Simulation summary

thallium bismuth selenide (Tl3BiSe4) (#139); r²SCAN; lowest zone-center optical phonon frequency (negative if imaginary) -41.29 cm^-1
potassium rhodium sulfide (KRhS2) (#166), in the AgRhS2 lattice; HSE06; average nearest-neighbor distance 2.347 Å; average distance from the K site to its 2 nearest neighbors 2.533 Å
Ag2Pd3Zn intermetallic (#123); HISS+SOC; density of states N(E) averaged over approximately EF ± 0.2 eV 0.188 states/eV per atom
PtNO2F6 (#65), 1.5 GPa; HSE06+D3(BJ) (remark: doubtful); calculated E_gap 1.41 eV